## hexagonal Pb2 Sn1 Ti12 Tl1 (space group P-6m2)
GGA-PBE results
remark: doubtful: it includes the strain energy of another functional's geometry
formation enthalpy: -0.08 eV per atom

## tetragonal O2 Sn1 (space group P42/nmc)
r²SCAN results
formation enthalpy: -1.69 eV per atom
observed: O2 Sn1 (tetragonal, P42/mnm): formation enthalpy -577.6 kJ/mol (298.15 K)